Ti2RhNiSb2 (space group R3m), neutral Ni vacancy, 24-atom cell by DFT-HSE06 → density of states within about 0.4 eV of the Fermi level 0.207 states/eV per atom
Hf₂CN (space group R3m), neutral N on the C site, 28-atom cell by optB88-vdW → density of states within about 0.4 eV of the Fermi level 0.328 states/eV per atom
Cu₂LaSb₂ (space group Cmme), Pb substituting for Sb (5-fold site), 1 in 12 by DFT-r2SCAN (remark: doubtful) → density of states within about 0.4 eV of the Fermi level 0.255 states/eV per atom
Sn₆CdZnTe₈ (space group I4/mmm) by DFT-HSE06 → density of states within about 0.4 eV of the Fermi level 0.167 states/eV per atom
Ti2AlN (space group P63/mmc) by HISS → density of states within about 0.4 eV of the Fermi level 0.325 states/eV per atom
NbMo3S3Se5 (space group Cm) by DFT (LDA) (remark: doubtful: the average over energy may be far from the value at the Fermi level itself, and can even change the other way) → density of states within about 0.4 eV of the Fermi level 0.334 states/eV per atom
scandium disilicide (space group C2/c) by DFT-HSE06 → density of states within about 0.4 eV of the Fermi level 0.320 states/eV per atom
Ba4La3YTe8 (space group R-3m) by DFT-HSE06 → density of states within about 0.4 eV of the Fermi level 0.412 states/eV per atom
Au₂Pd₉Mn (space group P4/mmm), Cd substituting for Au, 1 in 8 by r²SCAN+rVV10 → density of states within about 0.4 eV of the Fermi level 0.883 states/eV per atom, spin polarisation near the Fermi level -13.92 %, net spin moment of the cell 24.83 μB, largest spin moment on one atom 4.268 μB
Ti₄As₃ (space group I-43d), Zn substituting for As, 1 in 12 by DFT (LDA) → density of states within about 0.4 eV of the Fermi level 0.762 states/eV per atom
Al₄CuPt₃Ca₂ (space group P-4m2), neutral Ca on the Pt site (5-fold site), 30-atom cell by DFT-PBEsol (remark: doubtful: it relaxed to a cell whose proportions differ from the given one's by over 8%) → density of states within about 0.4 eV of the Fermi level 0.505 states/eV per atom
MnCuSeTe (space group Cm) by DFT-r2SCAN → density of states within about 0.4 eV of the Fermi level 0.495 states/eV per atom, largest spin moment on one atom 4.299 μB
Bi2Te3-type indium(III) telluride by r²SCAN-L → density of states within about 0.4 eV of the Fermi level 0.322 states/eV per atom
MnFe6Co (space group I4/mmm), Ru substituting for Fe (next to 8 Fe), 1 in 24 by DFT-PBEsol → density of states within about 0.4 eV of the Fermi level 1.059 states/eV per atom, spin polarisation near the Fermi level 28.50 %, net spin moment of the cell 64.82 μB, largest spin moment on one atom 2.264 μB
Co₃VZr₂ (space group R-3m) by DFT (LDA) → density of states within about 0.4 eV of the Fermi level 1.050 states/eV per atom
CuPdSr₂As₂ (space group P-6m2), neutral Cu on the Pd site, 24-atom cell by v2-sregTM → density of states within about 0.4 eV of the Fermi level 0.182 states/eV per atom
Y3Cu2Au (space group P4/mmm) by DFT-PBEsol → density of states within about 0.4 eV of the Fermi level 0.708 states/eV per atom, Young's modulus (Hill average) 93.16 GPa, elastic constant C11 122.7 GPa, elastic constant C12 63.04 GPa, elastic constant C13 62.83 GPa, elastic constant C33 129.5 GPa
L12 Rh₃V, La substituting for vanadium, 1 in 8 by WC → density of states within about 0.4 eV of the Fermi level 0.784 states/eV per atom
SnGa₅Sr₃Ba₂ (space group P-6m2) by r²SCAN+SOC (remark: doubtful) → density of states within about 0.4 eV of the Fermi level 0.280 states/eV per atom
Ga₂V₅C₃ (space group R-3m) by DFT (LDA) → density of states within about 0.4 eV of the Fermi level 0.569 states/eV per atom
Ge₃Sb₂SeTe₅ (space group Cm), neutral Ge vacancy (site 1 of 3), 33-atom cell by DFT-HSE06 → density of states within about 0.4 eV of the Fermi level 0.230 states/eV per atom
MoRh₂O₆ (space group P4₂/mnm), neutral O vacancy (site 2 of 2), 36-atom cell by DFT-r2SCAN → density of states within about 0.4 eV of the Fermi level 0.277 states/eV per atom
LaPt4CuAl2 (space group C2/m) by OFR2 → density of states within about 0.4 eV of the Fermi level 0.413 states/eV per atom
Al₂CaSi₂ (space group P6₃/mmc), neutral Ca vacancy, 30-atom cell by DFT-PBEsol → density of states within about 0.4 eV of the Fermi level 0.268 states/eV per atom